tetragonal Rb4KF5 (space group I4/m, no. 87) / DFT (PBEsol) / lowest optical phonon frequency at Γ (imaginary shown as negative) 75.58 cm^-1
orthorhombic InTiF5 (space group Imm2, no. 44), (010) surface, film 13.4 angstroms in thickness / DFT (PBEsol) / E_vac − E_CBM 5.5 eV
Zn2Pt19Ag15 (space group Cm), middle pair / r2SCAN meta-GGA / electronic density of states near the Fermi level (within about 0.4 eV) 0.659 states/eV per atom
Sc3As2S (space group P-3m1), (10-10) surface, 6.5 Å film / DFT (PBEsol) / work function Φ 3.7 eV
FeRh4Co (space group Pmmm), neutral Fe-on-Rh antisite (next to 4 Fe and 8 Rh), 48-atom cell / DFT (PBEsol) (remark: doubtful: the cell isn't fully relaxed) / electronic density of states near the Fermi level (within about 0.4 eV) 1.343 states/eV per atom / degree of spin polarisation around EF -1.24 % / M_tot per cell 17.02 μ_B / maximum spin magnetic moment on a single atom 2.559 μ_B
hexagonal Ta2CN (space group P-6m2, no. 187), S incorporated on the C sublattice (SC), 1 out of 8 / r2SCAN meta-GGA / electronic density of states near the Fermi level (within about 0.4 eV) 0.430 states/eV per atom
orthorhombic Fe5Pt2PdNi2 (space group Pmmm, no. 47) / DFT (PBEsol) / volume per atom 12 Å³/atom
tetragonal BaPtZn3 (space group I4mm, no. 107), (100) surface, film 4.4 angstroms in thickness / HSE06 hybrid DFT / calculated electronic band gap 0.0 eV
hexagonal Cu2Sn3 (space group P63/mmc, no. 194) / MACE-MPA-0 (machine-learned potential) / formation energy from the elements 0.0 eV atom⁻¹
orthorhombic Cs4H2FBr (space group Pmmm, no. 47) / rMS-RPBEl / me* 0.70 m0
Co2Ni3 (space group C2/m) / optB86b-vdW / net spin moment 1.0 μB per atom
BaLa2RuO6 (space group R-3), Lu substituting for La, 1 in 8 / HSE06 hybrid DFT (remark: doubtful) / calculated max. energy gap near EF 2.094 eV
hexagonal K4Na2AsBi (space group P-6m2, no. 187), Se incorporated on the As sublattice (SeAs), 1 out of 4 / r2SCAN meta-GGA / cell parameter a 5.553 angstrom / lattice parameter c 10.89 angstrom / mean distance between the dopant and its 11 nearest neighbours 3.567 angstrom / per-atom volume change ΔV/V0 1.409 %
orthorhombic CaV2O5 (space group Pmmn, no. 59), S incorporated on the O sublattice (S_O) (next to 1 V), 1 out of 20 / DFT (PBEsol) (remark: not the ground state) / M_tot per cell 8 μ_B / maximum spin magnetic moment on a single atom 0.928 μ_B
trigonal Ti5Cu3Al2 (space group P3m1, no. 156), neutral Cu monovacancy (VCu) (site 1 of 3), 40-atom host supercell / HSE06 hybrid DFT / electronic density of states near the Fermi level (within about 0.4 eV) 0.541 states/eV per atom
tetragonal SrPtGa6 (space group P4/mmm, no. 123), neutral Ga on the Pt site (GaPt), 32-atom supercell, referenced to the pure elements / AM05 (remark: doubtful: it includes the strain energy of another functional's geometry) / formation energy E_f 1.8 eV
monoclinic Ge2BiSbTe6 (space group Cm, no. 8) / DFT (PBEsol) / theoretical density 7.010 g/cm^3 / mean NN distance 2.963 angstrom / cell parameter a 23.33 angstrom / b-axis length 4.158 angstrom / lattice parameter c 6.064 angstrom / interaxial angle β in the conventional cell 90.20 °
trigonal YNiIn (space group P31m, no. 157), Sc incorporated on the Y sublattice (ScY), 1 out of 9 / r2SCAN+SOC (remark: doubtful: it includes the strain energy of another functional's geometry) / energy of substitution 0.2 eV
Sb6S2Se3Te4 (space group P1), neutral Sb-on-S antisite (site 1 of 2), 30-atom cell, from the pure elements / HSE06+D3(BJ) (remark: doubtful: it includes the strain energy of another functional's geometry) / formation energy E_f 1.2 eV
ZrW2O8, sheet / optPBE-vdW / E_vac − E_CBM 5.4 eV
rhombohedral SrLaPSe (space group R3m, no. 160), neutral native Sr interstitial (Sr_i), 28-atom supercell, referenced to the pure elements / SevenNet-l3i5 (machine-learned potential) / formation energy E_f 2.4 eV
HfTi5N4O6 (space group Cm), Zr substituting for Ti (site 2 of 5), 1 in 15 / optPBE-vdW (remark: doubtful: it includes the strain energy of another functional's geometry) / energy of substitution -0.6 eV
Ag2TeI4 (space group I4/m), (100) surface, 8.0 Å film / WC / calculated electronic band gap 1.1 eV
layered LiNbO2, Se incorporated on the Li sublattice (SeLi), 1 out of 8 / r2SCAN+D3(BJ) / calculated max. energy gap near EF 1.199 eV / calculated highest occupied to lowest unoccupied eigenvalue gap 0.000 eV